formula  space group  system  method  remark  result
Pd8AuIn2  C2/m  197Au Mössbauer spectrum  DFT (r2SCAN)  -  quadrupole splitting (Au) 0.26 mm/s; field gradient Vzz (Au) 2.18 ×10²¹ V/m²; field gradient's asymmetry (Au) 0.88
AlB₆O₁₈ScSr₆  R3̄, No. 148  substitutional gadolinium on the strontium site (Gd_Sr), under the most favorable growth conditions for the defect  r²SCAN with HSE06 band edges  -  formation energy with Fermi level in mid gap -0.04 eV
AuFe₂Rh  I4/mmm, No. 139  -  r²SCAN + spin-orbit coupling  -  orbital moments (spins along c, Fe) 0.061 μB; orbital moments (spins along c, Rh) 0.032 μB; orbital moments (spins along a, Fe) 0.054 μB; orbital moments (spins along a, Rh) 0.048 μB
Ca₄N₂S  Cmcm, No. 63  -  HSE06 + spin-orbit coupling  -  undoped Seebeck coefficient with scattering by density of states (900 K) -1026 μV/K
Au₂NiZn₂  C2/m, No. 12  -  DFT (r2SCAN)  -  field gradient Vzz (Au) -6.32 ×10²¹ V/m²; field gradient's asymmetry (Au) 0.18
Ga₂SeTe₂  Cc, No. 9  -  r²SCAN+rVV10  -  rms displacement at 298 K (Ga, a) 0.117 Å; rms displacement at 298 K (Ga, b) 0.120 Å; rms displacement at 298 K (Ga, c) 0.111 Å; rms displacement at 298 K (Te, a) 0.128 Å; rms displacement at 298 K (Te, b) 0.120 Å; rms displacement at 298 K (Te, c) 0.136 Å
TiRh2Au  P4/mmm  -  DFT (r2SCAN)  -  field gradient Vzz (Au) -6.54 ×10²¹ V/m²; field gradient's asymmetry (Au) 0.00; quadrupole coupling size (Au) 86.5 MHz; highest NQR line (Au) 43.2 MHz
CoFeCr4S8  F-43m  -  DFT (r2SCAN)  -  mean Bader basin volume (Co) 13.2 Å³; mean Bader basin volume (Fe) 13.1 Å³; mean Bader basin volume (Cr) 9.6 Å³; mean Bader basin volume (S) 22.6 Å³
Ag₆Ba₁₂Ir  R3̄, No. 148  193Ir Mössbauer spectroscopy  DFT (r2SCAN)  -  quadrupole splitting (Ir) -1.00 mm/s; field gradient Vzz (Ir) -6.51 ×10²¹ V/m²; field gradient's asymmetry (Ir) 0.00
HgNaO₄P  Cmcm, No. 63  T = 300 K  DFT (r2SCAN)  -  four phonon percent of heat carrying phonons scattering 15; tunnelling percent of conductivity 9
non-crystalline S-Sb (27 at.% Sb, balance S)  -  -  r²SCAN+rVV10  -  mean coordination 2.305; formation energy -0.103 eV/atom
O₂Si  P6₃22, No. 182  p-type carriers  HSE06 + spin-orbit coupling  -  highest power factor over relaxation time (600 K) 38 ×10¹⁰ W/(m K² s); highest power factor over relaxation time (900 K) 46 ×10¹⁰ W/(m K² s)
Ca₆N₂Si  C2/m, No. 12  -  r²SCAN+rVV10  -  calculated least direct gap 0.46 eV
IrSn2  Cmce  -  DFT (r2SCAN)  -  field gradient Vzz (Ir) -2.43 ×10²¹ V/m²; field gradient's asymmetry (Ir) 0.27; quadrupole coupling size (Ir) 48.0 MHz; highest NQR line (Ir) 24.3 MHz
AgCuGa₂Se₂Te₂  C2, No. 5  vacancy on the selenium sublattice (V_Se)  DD-RSH-CAM  -  transition level above valence band (+2/0) 0.22 eV; transition level below conduction band (+2/0) 1.31 eV; transition level above valence band (0/-1) 1.23 eV; transition level below conduction band (0/-1) 0.30 eV; transition level above valence band (-1/-2) 1.42 eV; transition level below conduction band (-1/-2) 0.12 eV
BaCd₂Pt  Cmcm, No. 63  -  DFT (r2SCAN)  -  field gradient Vzz (Pt) 21.5 ×10²¹ V/m²; field gradient's asymmetry (Pt) 0.47
alpha-Mg₂O₇V₂  -  vacancy on the vanadium sublattice (v_V), Wyckoff position 4e at (0.36, 0.74, 0.03)  r²SCAN with HSE06 band edges  further charges may be stable  unpaired electrons (charge +3) 2
Cu₂H₂NaO₁₀Se₂  C2/m, No. 12  -  DFT (r2SCAN)  -  other spins edge below the valence band top 0.19 eV; other spins edge above the conduction band bottom 0.10 eV
Co₈Zn  I4/mmm, No. 139  -  r²SCAN + spin-orbit coupling  -  magnetic anisotropy constant 0.060 MJ/m³; magnetic anisotropy energy 0.0046 meV per magnetic atom; magnetic anisotropy field 0.090 T; magnetic hardness parameter 0.16; bound on the energy product 113 kJ/m³
AuHfN  I4/mmm  -  DFT (r2SCAN)  -  quadrupole coupling size (Hf) 1871 MHz; highest NQR line (Hf) 401 MHz
Ge₂S₅Sb₂  P3̄m1, No. 164  -  HSE06 + spin-orbit coupling  -  undoped Seebeck coefficient (a, 300 K) -9 μV/K; undoped Seebeck coefficient (c, 900 K) -25 μV/K
Co₃TaTi₂  P4/mmm, No. 123  -  r²SCAN + spin-orbit coupling  -  orbital moments (spins along c, Ta) -0.061 μB; orbital moments (spins along a, Ti) -0.016 μB; orbital moments (spins along a, Ta) -0.070 μB
NiRhPt2  Cmmm  -  r²SCAN + spin-orbit coupling  -  orbital moments (spins along a, Ni) 0.026 μB; orbital moments (spins along a, Rh) 0.021 μB; orbital moments (spins along b, Ni) 0.039 μB; orbital moments (spins along b, Rh) 0.029 μB; orbital moments (spins along b, Pt) 0.044 μB
AuGaZr₂  P4/mmm, No. 123  -  DFT (r2SCAN)  -  quadrupole coupling size (Au) 181 MHz; highest NQR line (Au) 90.6 MHz